First-principles data

Formula	System	Method	Remark	¹⁷⁷Hf HFC principal value A$_{ii}$ (lowest in magnitude) [MHz]	Principal component of A(¹⁷⁷Hf) with the second-largest magnitude [MHz]	¹⁷⁷Hf A-tensor eigenvalue of largest magnitude [MHz]
ferroelectric orthorhombic hafnium dioxide	(Al$_{Hf}$–Sc$_{Hf}$) defect complex, charge -1, spin 1/2, about C1 symmetry, nucleus: Hf with 7 O at 2.06 to 2.33 Å, 3.61 Å from the atom with the most spin	HSE06	this charge is never the stable one; the electron may be partly the host's own; the isotropic part lacks core polarization	-2.85	-3.64	-3.72